Calculated properties

Zn₃Se₂S (space group #156)
functional: r2SCAN+rVV10
calculated direct band gap: 1.95 eV

vanadia (space group #12)
functional: r2SCAN meta-GGA
high-frequency dielectric constant ε∞ (r2SCAN): 4.72
experimental value: V2O5 (Pmmn): electronic permittivity 4

Mg₂Cu₃Ga (space group #166)
functional: r2SCAN meta-GGA
elastic shear modulus: 63 GPa
E-modulus: 156 GPa

HP-Bi2O3 (space group P31c), (10-10) surface
functional: r2SCAN meta-GGA
valence band maximum below the vacuum level: 5.57 eV

Ca₇Re₈O₃₂ (space group #81)
functional: r2SCAN meta-GGA
formation energy: -2.30 eV/atom

Sc₃V₁₁C₁₂ (space group #2)
functional: r2SCAN meta-GGA
average volume per atom: 10.4 Å³ per atom

Ca₄V₂O₉ (space group #14)
functional: a learned potential, on a structure that the potential relaxed and DFT didn't
mean atomic volume of the structure optimised with a machine-learned potential and not with DFT: 13.66 Å³ per atom
E_f (MLIP energy and geometry, not DFT-relaxed): -3.028 eV/atom
energy relative to competing phases from a machine-learning potential, on a geometry optimized with the potential but not with DFT: 32 meV per atom

ilmenite-type MnSnO3 (space group R-3), (0001) surface, on: cation
functional: r2SCAN+U
E_ads (H₂O, metal/metalloid ion site): -0.83 eV
E_ads (NH₃, metal/metalloid ion site): -0.87 eV
ΔΔE_ads(H₂O − NH₃) at a metal/metalloid ion site: 0.04 eV

KBa₂Pu₂O₆F (space group #36)
functional: r2SCAN+rVV10
remark: the magnetic order is undecided
maximum local magnetic moment: 3.52 μ_B
saturation magnetisation μ_0M_s: 0.00 T
FM stabilisation energy against the most favourable competing order: -1 meV per magnetic atom

Ta6Ni16Ga4Ge3 (space group I4/mmm)
functional: r2SCAN meta-GGA
calculated energy gap: 0.00 eV

Al₂Ge₅O₁₃ (space group #10)
functional: G₀W₀@r2SCAN, before the exciton
calculated QP gap Eg (G₀W₀, no e–h interaction): 5.06 eV

InAl3Sb4 (space group I-42m)
functional: diffusion Monte Carlo on cohesion (with LDA's fixed nodes)
E_coh (DMC): 3.20 eV/atom